{"formula": "HfSe2S", "sg": "P21/m", "xc": "HSE06 hybrid DFT", "E_form [eV atom⁻¹]": -1.24}